First-principles data

Formula & Case & Method & Remark & Result \\
\hline
the gas-phase reaction [InCl2(NH2)]2 → 2 InCl2(NH2) & - & a collision-limit estimate on ωB97M(2)//PBE0-D3(BJ) & not checked against measurements & upper limit of log10 k∞ (k∞ in s⁻¹) at 200 °C -6.0; upper limit of log10 k∞ (k∞ in s⁻¹) at 300 °C -1.3; upper limit of log10 k∞ (k∞ in s⁻¹) at 400 °C 2.1 \\
the gas-phase reaction WCl5(SMe) → WCl5 + SMe & - & a collision-limit estimate on ωB97M-V//PBE0-D3(BJ) & not checked against measurements; unsure, as CCSD(T) disagrees; spin-orbit coupling is treated only roughly & upper limit of log10 k∞ (k∞ in s⁻¹) at 200 °C 6.2; upper limit of log10 k∞ (k∞ in s⁻¹) at 300 °C 8.3; upper limit of log10 k∞ (k∞ in s⁻¹) at 400 °C 9.8 \\
gas-phase reaction Ge(NMe2)2 → Ge(NMe2) + NMe2 & - & a collision-limit estimate on r2SCAN-D4//PBE0-D3(BJ) & not checked against measurements & upper limit of log10 k∞ (k∞ in s⁻¹) at 200 °C -9.5; upper limit of log10 k∞ (k∞ in s⁻¹) at 300 °C -4.4; upper limit of log10 k∞ (k∞ in s⁻¹) at 400 °C -0.9 \\
gas-phase reaction YCp3(NMe3) → YCp3 + NMe3 & - & a collision-limit estimate on PBE0-D3(BJ) & not checked against measurements; at the collision or kT/h limit & upper limit of log10 k∞ (k∞ in s⁻¹) at 200 °C 13.0; upper limit of log10 k∞ (k∞ in s⁻¹) at 300 °C 13.1 \\
the gas-phase reaction In(NEt2)3 → In(NEt2)2 + NEt2 & - & a collision-limit estimate on CCSD(T)//PBE0-D3(BJ) & not checked against measurements & upper limit of log10 k∞ (k∞ in s⁻¹) at 200 °C -5.5; upper limit of log10 k∞ (k∞ in s⁻¹) at 300 °C -0.9; upper limit of log10 k∞ (k∞ in s⁻¹) at 400 °C 2.4 \\
gas-phase reaction BiCl2(NCO) → BiCl2 + NCO & - & a collision-limit estimate on PBE0-D3(BJ) & not checked against measurements & upper limit of log10 k∞ (k∞ in s⁻¹) at 200 °C -13.2; upper limit of log10 k∞ (k∞ in s⁻¹) at 300 °C -7.7; upper limit of log10 k∞ (k∞ in s⁻¹) at 400 °C -3.9 \\
gas-phase reaction RuCpI(CO)2 → RuI(CO)2 + Cp & - & a collision-limit estimate on ωB97M(2)//PBE0-D3(BJ) & not checked against measurements; far from the other functionals & upper limit of log10 k∞ (k∞ in s⁻¹) at 200 °C -25.1; upper limit of log10 k∞ (k∞ in s⁻¹) at 300 °C -17.0; upper limit of log10 k∞ (k∞ in s⁻¹) at 400 °C -11.3 \\
gas-phase reaction NbCl4(SMe) → NbCl4 + SMe & - & a collision-limit estimate on ωB97M(2)//PBE0-D3(BJ) & not checked against measurements & upper limit of log10 k∞ (k∞ in s⁻¹) at 200 °C -4.1; upper limit of log10 k∞ (k∞ in s⁻¹) at 300 °C -0.1; upper limit of log10 k∞ (k∞ in s⁻¹) at 400 °C 2.6 \\
gas-phase reaction Fe(CO)4(SMe2) → Fe(CO)3(SMe2) + CO & - & a collision-limit estimate on ωB97M(2)//PBE0-D3(BJ) & not checked against measurements; far from the other functionals; a ground state's spin is unsure & upper limit of log10 k∞ (k∞ in s⁻¹) at 200 °C -7.0; upper limit of log10 k∞ (k∞ in s⁻¹) at 300 °C -2.3; upper limit of log10 k∞ (k∞ in s⁻¹) at 400 °C 1.0 \\
gas-phase reaction ZrCl3(hmds) → ZrCl3 + hmds & hmds: bis(trimethylsilyl)amido & a collision-limit estimate on ωB97M(2)//PBE0-D3(BJ) & not checked against measurements & upper limit of log10 k∞ (k∞ in s⁻¹) at 200 °C -29.8; upper limit of log10 k∞ (k∞ in s⁻¹) at 300 °C -21.0; upper limit of log10 k∞ (k∞ in s⁻¹) at 400 °C -14.8 \\
gas-phase reaction Co(CF3)(CO)4 → Co(CF3)(CO)3 + CO & - & a collision-limit estimate on ωB97M-V//PBE0-D3(BJ) & not checked against measurements; a ground state's spin is unsure & upper limit of log10 k∞ (k∞ in s⁻¹) at 200 °C 6.2; upper limit of log10 k∞ (k∞ in s⁻¹) at 300 °C 8.4; upper limit of log10 k∞ (k∞ in s⁻¹) at 400 °C 10.0 \\
gas-phase reaction [Ag(Me-amd)]2 → 2 Ag(Me-amd) & Me-amd: N,N'-dimethylacetamidinato & a collision-limit estimate on CCSD(T)//PBE0-D3(BJ) & not checked against measurements & upper limit of log10 k∞ (k∞ in s⁻¹) at 200 °C -14.0; upper limit of log10 k∞ (k∞ in s⁻¹) at 300 °C -7.8; upper limit of log10 k∞ (k∞ in s⁻¹) at 400 °C -3.5 \\
gas-phase reaction YCl3(NH3) → YCl3 + NH3 & - & a collision-limit estimate on PBE0-D3(BJ) & not checked against measurements & upper limit of log10 k∞ (k∞ in s⁻¹) at 200 °C 1.3; upper limit of log10 k∞ (k∞ in s⁻¹) at 300 °C 4.0; upper limit of log10 k∞ (k∞ in s⁻¹) at 400 °C 6.0 \\
the gas-phase reaction SiH3(OMe) → SiH3 + OMe & - & a collision-limit estimate on PBE0-D3(BJ) & not checked against measurements & upper limit of log10 k∞ (k∞ in s⁻¹) at 200 °C -29.2; upper limit of log10 k∞ (k∞ in s⁻¹) at 300 °C -21.0; upper limit of log10 k∞ (k∞ in s⁻¹) at 400 °C -15.2 \\
gas-phase reaction Zr(SMe)4 → Zr(SMe)3 + SMe & - & a collision-limit estimate on ωB97M(2)//PBE0-D3(BJ) & not checked against measurements & upper limit of log10 k∞ (k∞ in s⁻¹) at 200 °C -21.1; upper limit of log10 k∞ (k∞ in s⁻¹) at 300 °C -14.1; upper limit of log10 k∞ (k∞ in s⁻¹) at 400 °C -9.2 \\
gas-phase reaction SnCl3(OtBu) → SnCl2(OtBu) + Cl & - & a collision-limit estimate on PBE0-D3(BJ) & not checked against measurements & upper limit of log10 k∞ (k∞ in s⁻¹) at 200 °C -21.0; upper limit of log10 k∞ (k∞ in s⁻¹) at 300 °C -14.3; upper limit of log10 k∞ (k∞ in s⁻¹) at 400 °C -9.6 \\
gas-phase reaction GeH3Br → GeH3 + Br & - & a collision-limit estimate on ωB97M-V//PBE0-D3(BJ) & not checked against measurements & upper limit of log10 k∞ (k∞ in s⁻¹) at 200 °C -20.1; upper limit of log10 k∞ (k∞ in s⁻¹) at 300 °C -13.7; upper limit of log10 k∞ (k∞ in s⁻¹) at 400 °C -9.3 \\
gas-phase reaction Mo(NH2)6 → Mo(NH2)5 + NH2 & - & a collision-limit estimate on CCSD(T)//PBE0-D3(BJ) & not checked against measurements & upper limit of log10 k∞ (k∞ in s⁻¹) at 200 °C 3.0; upper limit of log10 k∞ (k∞ in s⁻¹) at 300 °C 6.1; upper limit of log10 k∞ (k∞ in s⁻¹) at 400 °C 8.2 \\
gas-phase reaction SiCl3(NH2) → SiCl2(NH2) + Cl & - & a collision-limit estimate on CCSD(T)//PBE0-D3(BJ) & not checked against measurements & upper limit of log10 k∞ (k∞ in s⁻¹) at 200 °C -33.6; upper limit of log10 k∞ (k∞ in s⁻¹) at 300 °C -24.7; upper limit of log10 k∞ (k∞ in s⁻¹) at 400 °C -18.5 \\
the gas-phase reaction ScMe3 → ScMe2 + Me & - & a collision-limit estimate on PBE0-D3(BJ) & not checked against measurements & upper limit of log10 k∞ (k∞ in s⁻¹) at 200 °C -13.4; upper limit of log10 k∞ (k∞ in s⁻¹) at 300 °C -8.2; upper limit of log10 k∞ (k∞ in s⁻¹) at 400 °C -4.4 \\
the gas-phase reaction SiHMe(OEt)2 → SiMe(OEt)2 + H & - & a collision-limit estimate on CCSD(T)//PBE0-D3(BJ) & not checked against measurements & upper limit of log10 k∞ (k∞ in s⁻¹) at 200 °C -27.4; upper limit of log10 k∞ (k∞ in s⁻¹) at 300 °C -19.7; upper limit of log10 k∞ (k∞ in s⁻¹) at 400 °C -14.3 \\
the gas-phase reaction ZrCl3(NHEt) → ZrCl3 + NHEt & - & a collision-limit estimate on ωB97M-V//PBE0-D3(BJ) & not checked against measurements & upper limit of log10 k∞ (k∞ in s⁻¹) at 200 °C -24.6; upper limit of log10 k∞ (k∞ in s⁻¹) at 300 °C -17.0; upper limit of log10 k∞ (k∞ in s⁻¹) at 400 °C -11.7 \\
gas-phase reaction ReCl3 → ReCl2 + Cl & - & a collision-limit estimate on PBE0-D3(BJ) & not checked against measurements; a ground state's spin is unsure & upper limit of log10 k∞ (k∞ in s⁻¹) at 200 °C -19.6; upper limit of log10 k∞ (k∞ in s⁻¹) at 300 °C -13.5; upper limit of log10 k∞ (k∞ in s⁻¹) at 400 °C -9.3 \\
gas-phase reaction Ti(OMe)4(py) → Ti(OMe)4 + pyridine & py: pyridine & a collision-limit estimate on PBE0-D3(BJ) & not checked against measurements; at the collision or kT/h limit & upper limit of log10 k∞ (k∞ in s⁻¹) at 200 °C 13.0 \\